First-principles data

We ran r2SCAN meta-GGA on SrAg4Ga2 in P42/mnm, no. 136 and found that its ωp is 4.87 eV, its vF,rms is 7.13 ×10⁵ m/s, its ρλ is 15.8 ×10⁻¹⁶ Ω m², its smallest principal plasma frequency is 4.72 eV, its plasma frequency along the direction where it is highest is 5.17 eV and its resistivity × MFP along the best axis is 14.2 ×10⁻¹⁶ Ω m². When LaIn5 in Immm is calculated with r2SCAN meta-GGA, the ωp is 5.57 eV, the vF,rms is 8.57 ×10⁵ m/s, the ρλ is 14.3 ×10⁻¹⁶ Ω m², the smallest principal plasma frequency is 5.44 eV, the plasma frequency along the direction where it is highest is 5.77 eV and the resistivity × MFP along the best axis is 13.6 ×10⁻¹⁶ Ω m². We ran r2SCAN meta-GGA on SrPd2In in Pmma, no. 51 and found that its ωp is 4.50 eV, its vF,rms is 6.70 ×10⁵ m/s, its ρλ is 17.2 ×10⁻¹⁶ Ω m², its smallest principal plasma frequency is 4.11 eV, its plasma frequency along the direction where it is highest is 4.71 eV and its resistivity × MFP along the best axis is 15.7 ×10⁻¹⁶ Ω m². We ran r2SCAN meta-GGA on BaMg10Au2 in Fmmm, no. 69 and found that its ωp is 4.40 eV, its vF,rms is 5.96 ×10⁵ m/s, its ρλ is 16.7 ×10⁻¹⁶ Ω m², its smallest principal plasma frequency is 3.66 eV, its plasma frequency along the direction where it is highest is 4.86 eV and its resistivity × MFP along the best axis is 14.6 ×10⁻¹⁶ Ω m². When Co2RhAl3 in P4/mmm, no. 123 is calculated with r2SCAN meta-GGA, the ωp is 4.05 eV, the vF,rms is 6.01 ×10⁵ m/s, the ρλ is 19.2 ×10⁻¹⁶ Ω m², the smallest principal plasma frequency is 3.13 eV, the plasma frequency along the direction where it is highest is 4.44 eV and the resistivity × MFP along the best axis is 15.2 ×10⁻¹⁶ Ω m². We ran r2SCAN meta-GGA on Ca2Pd4ZnSb3 in P-4m2, no. 115 and found that its ωp is 4.28 eV, its vF,rms is 6.07 ×10⁵ m/s, its ρλ is 17.0 ×10⁻¹⁶ Ω m², its smallest principal plasma frequency is 3.63 eV, its plasma frequency along the direction where it is highest is 4.58 eV and its resistivity × MFP along the best axis is 14.7 ×10⁻¹⁶ Ω m². We ran r2SCAN meta-GGA on BaPt2Sn in Pnma and found that its ωp is 3.01 eV, its vF,rms is 3.99 ×10⁵ m/s, its ρλ is 24.0 ×10⁻¹⁶ Ω m², its smallest principal plasma frequency is 2.31 eV, its plasma frequency along the direction where it is highest is 3.96 eV and its resistivity × MFP along the best axis is 13.5 ×10⁻¹⁶ Ω m². When Ba2AgAu2 in P4/mbm, no. 127 is calculated with r2SCAN meta-GGA, the ωp is 2.88 eV, the vF,rms is 4.26 ×10⁵ m/s, the ρλ is 28.0 ×10⁻¹⁶ Ω m², the smallest principal plasma frequency is 2.87 eV, the plasma frequency along the direction where it is highest is 2.88 eV and the resistivity × MFP along the best axis is 25.0 ×10⁻¹⁶ Ω m². We ran r2SCAN+rVV10 on Cs3CaNp3S8 in R-3m, no. 166 and found that its ωp is 0.38 eV, its vF,rms is 0.88 ×10⁵ m/s, its ρλ is 331 ×10⁻¹⁶ Ω m², its smallest principal plasma frequency is 0.04 eV, its plasma frequency along the direction where it is highest is 0.46 eV and its resistivity × MFP along the best axis is 222 ×10⁻¹⁶ Ω m². We ran r2SCAN meta-GGA on Zr5In2Si2 in Cmce, no. 64 and found that its ωp is 2.27 eV, its vF,rms is 2.73 ×10⁵ m/s, its ρλ is 28.3 ×10⁻¹⁶ Ω m², its smallest principal plasma frequency is 1.47 eV, its plasma frequency along the direction where it is highest is 2.59 eV and its resistivity × MFP along the best axis is 22.6 ×10⁻¹⁶ Ω m². When ordered CaPt2Sn0.5Ge1.5 in P-4m2, no. 115 is calculated with r2SCAN meta-GGA, the ωp is 4.87 eV, the vF,rms is 6.53 ×10⁵ m/s, the ρλ is 13.8 ×10⁻¹⁶ Ω m², the smallest principal plasma frequency is 2.85 eV, the plasma frequency along the direction where it is highest is 5.61 eV and the resistivity × MFP along the best axis is 10.3 ×10⁻¹⁶ Ω m². When La4PdTe3 in P2/c, no. 13 is calculated with r2SCAN+rVV10, the ωp is 1.45 eV, the vF,rms is 2.19 ×10⁵ m/s, the ρλ is 55.3 ×10⁻¹⁶ Ω m², the smallest principal plasma frequency is 1.38 eV, the plasma frequency along the direction where it is highest is 1.55 eV and the resistivity × MFP along the best axis is 51.4 ×10⁻¹⁶ Ω m². We ran r2SCAN meta-GGA on CrPd5Ag2 in I4/mmm, no. 139 and found that its ωp is 3.81 eV, its vF,rms is 3.36 ×10⁵ m/s, its ρλ is 13.7 ×10⁻¹⁶ Ω m², its smallest principal plasma frequency is 3.17 eV, its plasma frequency along the direction where it is highest is 4.10 eV and its resistivity × MFP along the best axis is 11.8 ×10⁻¹⁶ Ω m². When Sr5Ag3 in I4/mcm, no. 140 is calculated with r2SCAN meta-GGA, the ωp is 2.37 eV, the vF,rms is 3.54 ×10⁵ m/s, the ρλ is 33.1 ×10⁻¹⁶ Ω m², the smallest principal plasma frequency is 2.25 eV, the plasma frequency along the direction where it is highest is 2.42 eV and the resistivity × MFP along the best axis is 31.6 ×10⁻¹⁶ Ω m². We ran r2SCAN meta-GGA on Ag2GeAsSe4 in P1, no. 1 and found that its ωp is 2.36 eV, its vF,rms is 3.08 ×10⁵ m/s, its ρλ is 28.4 ×10⁻¹⁶ Ω m², its smallest principal plasma frequency is 1.89 eV, its plasma frequency along the direction where it is highest is 2.77 eV and its resistivity × MFP along the best axis is 20.8 ×10⁻¹⁶ Ω m². When Mg3TaPd12 in P4/mmm is calculated with r2SCAN meta-GGA, the ωp is 3.66 eV, the vF,rms is 3.01 ×10⁵ m/s, the ρλ is 13.7 ×10⁻¹⁶ Ω m², the smallest principal plasma frequency is 3.00 eV, the plasma frequency along the direction where it is highest is 3.95 eV and the resistivity × MFP along the best axis is 12.2 ×10⁻¹⁶ Ω m².